With DFT-r2SCAN, we obtain for NSb3Ti5 (No. 193) a mean Bader charge (Ti) of 1.24 e, a mean Bader charge (Sb) of -1.47 e and a mean Bader charge (N) of -1.80 e.
With DFT-r2SCAN, we obtain for GeNiRuZn (No. 216) a mean Bader charge (Ni) of -0.08 e, a mean Bader charge (Ru) of -0.56 e, a mean Bader charge (Zn) of 0.43 e and a mean Bader charge (Ge) of 0.21 e.
With DFT-r2SCAN, we obtain for In2Mg2Ni (No. 72) a mean Bader charge (Mg) of 1.45 e, a mean Bader charge (Ni) of -1.31 e and a mean Bader charge (In) of -0.79 e.
Calculations on B2La2N3Ni2Y (No. 139) with DFT-r2SCAN yield a mean Bader charge (La) of 1.70 e, a mean Bader charge (Y) of 1.95 e, a mean Bader charge (Ni) of -0.14 e, a mean Bader charge (B) of 0.48 e and a mean Bader charge (N) of -2.01 e.
With r²SCAN+rVV10, we obtain for AsF5N4S4 (No. 11) a mean Bader charge (As) of 3.12 e, a mean Bader charge (N) of -1.53 e, a mean Bader charge (S) of 1.63 e and a mean Bader charge (F) of -0.70 e.
With DFT-r2SCAN, we obtain for C5OZr6 (No. 12) a mean Bader charge (Zr) of 2.00 e, a mean Bader charge (C) of -2.10 e and a mean Bader charge (O) of -1.48 e.
With r²SCAN+U, we obtain for AgMgPuCl6 (P-31c) a mean Bader charge (Ag) of 0.68 e, a mean Bader charge (Mg) of 1.74 e, a mean Bader charge (Pu) of 2.07 e and a mean Bader charge (Cl) of -0.75 e.
Calculations on MoRh2V (No. 65) with DFT-r2SCAN yield a mean Bader charge (V) of 1.05 e, a mean Bader charge (Mo) of 0.60 e and a mean Bader charge (Rh) of -0.83 e.
With DFT-r2SCAN, we obtain for LiO6Sr3Tc (No. 167) a mean Bader charge (Li) of 0.91 e, a mean Bader charge (Sr) of 1.59 e, a mean Bader charge (Tc) of 2.26 e and a mean Bader charge (O) of -1.32 e.
With DFT-r2SCAN, we obtain for ordered CuSe0.5S1.5 (No. 6) a mean Bader charge (Cu) of 0.64 e, a mean Bader charge (Se) of -0.10 e and a mean Bader charge (S) of -0.40 e.
Calculations on Na2Pb3Te6U (No. 12) with r²SCAN+rVV10 yield a mean Bader charge (Na) of 0.85 e, a mean Bader charge (Pb) of 0.80 e, a mean Bader charge (U) of 1.77 e and a mean Bader charge (Te) of -0.98 e.
With DFT-r2SCAN, we obtain for LaTi2Ir2 (I4/mmm) a mean Bader charge (La) of 1.49 e, a mean Bader charge (Ti) of 1.34 e and a mean Bader charge (Ir) of -2.09 e.